Computed values

[DFT (PBE)] HfSiC2 (space group No. 156), uniaxially strained by +3% along [1-100], zero transverse strain: ΔE vs. the undeformed cell = 9.796 meV per atom, applied uniaxial stress (σ > 0 for tension) = 7.731 GPa
[PET-OMat-S (machine-learned potential)] Mo (molybdenum), under +3% shear between [001] and [110]: ΔE vs. the undeformed cell = 4.116 meV per atom, shearing stress = 2.801 GPa
[PET-OMat-S (machine-learned potential)] HfPtSi (space group F-43m), +2.4% biaxial strain in the (001) plane, other dimensions held: ΔE vs. the undeformed cell = 23.05 meV per atom, mean in-plane stress (negative in compression) = 7.531 GPa
[PET-MAD-S 1.6 (machine-learned potential)] AlN (aluminum nitride), ε_biax = -0.5% in the (10-10) plane: ΔE vs. the undeformed cell = 0.647 meV per atom, mean in-plane stress (negative in compression) = -2.018 GPa
[r2SCAN+rVV10] perovskite potassium magnesium fluoride (space group No. 221), ε_biax = +1.6% in the (001) plane: ΔE vs. the undeformed cell = 2.716 meV per atom, mean in-plane stress (negative in compression) = 2.673 GPa
[PBE+D3(BJ)] 3C-silicon carbide, ε_biax = -0.5% in the (001) plane: ΔE vs. the undeformed cell = 0.719 meV per atom, mean in-plane stress (negative in compression) = -2.265 GPa
[EAM (force field)] B2 MgAg (space group Pm-3m), +3% biaxial strain in the (001) plane: ΔE vs. the undeformed cell = -0.027 meV per atom, mean in-plane stress (negative in compression) = 0.162 GPa
[DFT (PBEsol)] ZnGeN2 (zinc germanium nitride) (space group No. 166), ε_biax = -2.4% in the (0001) plane: ΔE vs. the undeformed cell = 19.48 meV per atom, mean in-plane stress (negative in compression) = -14.08 GPa
[PET-OMat-S (machine-learned potential)] fluorite-type strontium chloride, under uniaxial strain of -1.5% in the [111] direction: ΔE vs. the undeformed cell = 0.520 meV per atom, applied uniaxial stress (σ > 0 for tension) = -0.391 GPa
[PET-OMat-S (machine-learned potential)] hexagonal titanium diboride, +2% biaxial strain in (0001), no Poisson relaxation: ΔE vs. the undeformed cell = 14.69 meV per atom, mean in-plane stress (negative in compression) = 13.21 GPa
[PET-OMat-S (machine-learned potential)] 2H-silicon, ε_biax = -1.5% in the (10-10) plane: ΔE vs. the undeformed cell = 6.114 meV per atom, mean in-plane stress (negative in compression) = -3.193 GPa
[PET-MAD-S 1.6 (machine-learned potential)] B2AsSb (space group No. 115), +3.6% biaxial strain in (001), no Poisson relaxation: ΔE vs. the undeformed cell = 33.45 meV per atom, mean in-plane stress (negative in compression) = 8.732 GPa